DFT results

When a vacancy on the As sublattice (V_As) in orthorhombic As6Ca5Sn2 in Pbam (Wyckoff site 4h, x = 0.07, y = 0.39, z = 0.5, growth conditions giving the lowest defect formation energy) is calculated with r²SCAN+rVV10 with HSE06 band edges (remark: further charges may be stable), the E_form (E_F at midgap) is 0.32 eV. We ran r²SCAN with HSE06 band edges on a Cu interstitial defect (Cu_i) in rhombohedral C3N6Y2 in R-3c (under the most favorable growth conditions for the defect) (remark: further charges may be stable) and found that its E_form (E_F at midgap) is 1.62 eV.